DFT results

Crystal; System; Method; Remark; Initial-state ΔBE(O 1s) vs. the O mean in the defect-free film [eV]; O 1s binding energy shift without final-state effects, relative to the same atom in the absence of the defect [eV]
reduced-density amorphous InGaZnO₄ (ρ = 4.75 g cm⁻³); "O atom (bonded to 2 In and 1 Zn; 3.32 Å from the defect) at interstitial H (charge -1; as H on metal; nearest metals In at 1.8 Å, Ga at 2.7 Å, Zn at 2.8 Å, Ga at 3.1 Å and In at 3.3 Å)"; r2SCAN; "not checked against measurements; a learned potential made the glass; usually not the lowest form at this charge; without the cell's charged background, about 0.2 eV higher per unit of positive charge; with the core hole its sign may differ"; -0.37; 0.05